With r2SCAN+rVV10, we obtain for tetragonal Li$_2$SiP$_2$ (I$\bar{4}$2d, no. 122) a calculated density of 1.99 g/cm³, a formation energy ΔE$_{cp}$ relative to the most competing phases of 24 meV per atom and a cohesion energy of 3.63 eV atom⁻¹.
With r2SCAN+rVV10, we obtain for rhombohedral Tl$_2$PdBr$_6$ (R$\bar{3}$, no. 148) a net magnetization of 0.00 μ_B/atom.
Calculations on tetragonal Ba$_2$ZrTiS$_6$ (I4/m, no. 87) with HSE06, on the structure from r2SCAN+rVV10, of the electrons alone yield a refractive index from the HSE06 hybrid functional of 3.092 and a birefringence Δn calculated with HSE06 of 0.033.
Calculations on CaRh6P4 (P-6m2) with r²SCAN yield a calculated density of 8.37 g/cm³, a cohesion energy of 5.31 eV atom⁻¹ and a DOS(E$_F$) of 0.474 per eV per atom.
With r2SCAN+rVV10, we obtain for monoclinic RbGdCl$_4$ (P2/c, no. 13) a volume of 31.6 Å^3/atom.
With r²SCAN, we obtain for orthorhombic YFe$_2$SiC (Cmcm, no. 63) (spin-paired calculation) a formation enthalpy of -0.37 eV atom⁻¹.
Calculations on tetragonal Zr$_2$MoP$_2$ (P4/mbm, no. 127) with r²SCAN yield a calculated density of 6.87 g/cm³, a formation energy ΔE$_{cp}$ relative to the most competing phases of 178 meV per atom, a cohesion energy of 5.84 eV atom⁻¹ and a DOS(E$_F$) of 0.40 per eV per atom.
With r²SCAN, we obtain for tetragonal LaZn$_3$Al (I$\bar{4}$m2, no. 119) a calculated density of 6.13 g/cm³, a cohesion energy of 2.82 eV atom⁻¹ and a DOS(E$_F$) of 0.458 per eV per atom.
With GGA-PBEsol, we obtain for Ba4SnW2O12 (R-3m) (remark: without LO-TO splitting) an ω$_{max}$(Γ) of 850 cm⁻¹.
With an independent-particle absorption spectrum (r2SCAN+rVV10, shifted to HSE06's gap), we obtain for orthorhombic potassium tin tribromide (Cmcm, no. 63) a Δn at 589 nm of 0.168, a n at 589 nm of 2.26 and a calculated absorption onset relative to the band gap of 0.21 eV.
With Boltzmann equation in PET-MAD (on a structure that the potential relaxed and DFT didn't), we obtain for cubic TiRuTe (F$\bar{4}$3m, no. 216) (temperature: 300) a mean free path above which phonons carry half of the heat at 300 K (Boltzmann transport, machine-learned potential) of 63.2 nm.
Calculations on Ba4Hg (Immm) with r2SCAN+rVV10 yield a formation enthalpy of -0.23 eV atom⁻¹.
With r²SCAN, we obtain for cubic Ra$_2$Pd (Pa$\bar{3}$, no. 205) a formation enthalpy of -0.33 eV atom⁻¹.
Calculations on rhombohedral Cs$_2$AgCl (R$\bar{3}$m, no. 166) with r²SCAN yield a static dielectric constant of 6.3.
With HSE, we obtain for trigonal Mg$_2$GePBr$_5$ (P3m1, no. 156) a calculated E$_{gap}$ of 2.52 eV.
With r²SCAN, we obtain for monoclinic Al$_2$UO$_6$ (C2/m, no. 12) (temperature: 300) a relative weight of four-phonon processes in the scattering of heat-conducting phonons at 300 K (r2SCAN Boltzmann transport) of 3 % and a phonon mean free path at which the normalized cumulative κ$_L$ reaches 0.5 (BTE with r2SCAN, T = 300 K) of 52.5 nm.
With optB86b-vdW, we obtain for orthorhombic CaGeI$_4$ (Pmma, no. 51) a formation enthalpy of -0.96 eV atom⁻¹.
Calculations on rhombohedral SnNb$_2$Se$_4$ (R$\bar{3}$m, no. 166) with r2SCAN+rVV10 yield a volume of 22.7 Å^3/atom.
With r2SCAN+rVV10, we obtain for SrCdGeSe4 (Ama2, no. 40) a formation enthalpy of -1.05 eV atom⁻¹.
With r²SCAN, we obtain for Rh2O3(II)-type aluminum(III) oxide a formation enthalpy of -3.21 eV atom⁻¹. Experiment gives Al2O3 (phase not stated) a formation enthalpy of -1676 kJ/mol (298.15 K).
With r2SCAN with spin-orbit coupling, by independent particles and with the shift to HSE06's gap, where absorption reaches 1 per μm, we obtain for orthorhombic Na$_4$TiSe$_4$ (Pnma, no. 62) (gap: HSE06, wavelength: 589, thickness: 500) a photon energy at α = 1 × 10⁴ cm⁻¹ including spin-orbit coupling (SOC) of 3.11 eV.
With r²SCAN, we obtain for orthorhombic Cu$_2$SiSeS$_2$ (Imm2, no. 44) a net magnetization of 0.00 μ_B/atom.
Calculations on monoclinic La$_3$B$_2$N$_3$ (P2/m, no. 10) with GGA-PBEsol yield a lowest optical phonon frequency at Γ of 78 cm⁻¹, a highest zone-centre vibrational wavenumber excluding the longitudinal-optical (LO) shift of 1250 cm⁻¹ and a r.m.s. frequency √⟨ω²⟩ of the vibrational modes of 517 cm⁻¹.
Calculations on chalcopyrite silver aluminium diselenide (I$\bar{4}$2d, no. 122) with HSE yield a calculated E$_{gap}$ of 2.31 eV. Experimentally, it has a band gap of 2.55 eV (chalcopyrite).